{"compound": "amorphous HfO2 film surface with an areal OH density of 6.7/nm²", "system": "reaction O-H* + Hf(NMe2)4 → O-Hf(NMe2)3* + HNMe2 (Hf(NMe2)4 = tetrakis(dimethylamido)hafnium) at a full inhibitor layer of hexanethiol (bound by HexSH + OH* → C6H13S* + H2O; 4.2 per nm²), less one molecule per cell,, at a gas pressure of 10 Pa, in a 1.19 nm² simulation cell", "method": "transition-state theory on rev-vdW-DF2//r2SCAN+rVV10", "remark": "not checked against measurements; from a constrained structure, not a true saddle; one patch of a glass that a learned potential made; the top may be a constrained point on the way into the layer; with estimated vibrations", "base-10 logarithm of the unimolecular rate constant from the adsorbed state in s⁻¹ at 250 °C": -4.9}
{"compound": "bare Cu(111)", "system": "tricarbonyl(1,3-cyclohexadiene)ruthenium adsorbed on a full inhibitor layer of pyridine (bound by pyridine → C5H4N* + ½ H2; 4.7 per nm²), 1.48 nm² cell", "method": "optB88-vdW//r2SCAN+rVV10", "remark": "not checked against measurements", "adsorption energy for molecular (undissociated) adsorption, negative if favorable [eV]": -0.57}
{"compound": "clean TiN(100)", "system": "reaction Ru(chd)(CO)3 → Ru(chd)(CO)2* + CO* (Ru(chd)(CO)3 = tricarbonyl(1,3-cyclohexadiene)ruthenium) at a full inhibitor layer of ethanol (bound by EtOH → C2H5O* + ½ H2; 6.7 per nm²), less one molecule per cell,, at a gas pressure of 10 Pa, in a 1.78 nm² simulation cell", "method": "transition-state theory on r2SCAN+rVV10", "remark": "not checked against measurements; an unconfirmed saddle; with estimated vibrations", "activation energy for reaction out of the adsorbed state from the Arrhenius equation at 250 °C [eV]": 1.51, "log10 of the frequency factor for reaction of the adsorbed molecule in s⁻¹ at 250 °C": 11.3, "base-10 logarithm of the unimolecular rate constant from the adsorbed state in s⁻¹ at 250 °C": -3.2, "log10 k_r (reverse reaction, k_r in s⁻¹) at 250 °C": 9.6, "log10 of the site-normalised forward rate (s⁻¹) at 250 °C, reverse step neglected": -11.3}
{"compound": "bare (110) face of tungsten", "system": "bis(acetylacetonato)dioxomolybdenum adsorbed on a full inhibitor layer of bis(dimethylamino)dimethylsilane (bound by SiMe2(NMe2)2 → SiC4H12N* + C2H6N*; 1.3 per nm²), less one molecule per cell,, at a gas pressure of 10 Pa, in a 1.48 nm² simulation cell", "method": "transition-state theory on r2SCAN+rVV10", "remark": "not checked against measurements; with estimated vibrations", "log10 of the equilibrium site occupancy (fraction of sites) by the intact molecule at 250 °C, neglecting reactions": 0.0}
{"compound": "α-cristobalite SiO2(101) with 4.9 single silanols per nm²", "system": "reaction Mo(PhEt)2 → Mo(PhEt)* + PhEt (Mo(PhEt)2 = bis(ethylbenzene)molybdenum), 1.63 nm² cell", "method": "HSE06-D3(BJ)//r2SCAN+rVV10", "remark": "r2SCAN+rVV10 missed its lab check on barriers; a lower path may exist; the products lie above the transition state", "barrier height measured from the adsorbed state [eV]": 2.65, "transition-state energy referenced to the reactants at infinite separation [eV]": 1.53}
{"compound": "bare (0001) face of ruthenium", "system": "H2 adsorbed on a full inhibitor layer of methanethiol (bound by MeSH → CH3S* + ½ H2; 6.3 per nm²), at a gas pressure of 10 Pa, in a 1.57 nm² simulation cell", "method": "transition-state theory on optB88-vdW//r2SCAN+rVV10", "remark": "r2SCAN+rVV10 missed its lab check on layers' densities and losses", "log10 of the equilibrium site occupancy (fraction of sites) by the intact molecule at 250 °C, neglecting reactions": -9.4}
{"compound": "2×1 reconstruction of Si(100) with one OH and one H coadsorbed on each dimer and OH at the same end of every dimer in a row", "system": "reaction Si-H* + Ru(dmbd)(CO)3 → Si-Ru(CO)3(dmbd·H)* (Ru(dmbd)(CO)3 = tricarbonyl(2,3-dimethylbutadiene)ruthenium), at a gas pressure of 10 Pa, in a 1.18 nm² simulation cell", "method": "transition-state theory on ωB97M-V//r2SCAN+rVV10", "remark": "r2SCAN+rVV10 missed its lab check on sticking probabilities; the product can fall back, so it assumes a further step that takes 1 s; the saddle may be that of another motion; with estimated vibrations", "log10 of the net rate per site in s⁻¹ at 150 °C, ignoring competing reactions": -13.1, "log10 of the net rate per site in s⁻¹ at 250 °C, ignoring competing reactions": -11.5, "log10 of the net rate per site in s⁻¹ at 350 °C, ignoring competing reactions": -12.0, "log10 of the net rate per site in s⁻¹ at 450 °C, ignoring competing reactions": -12.4}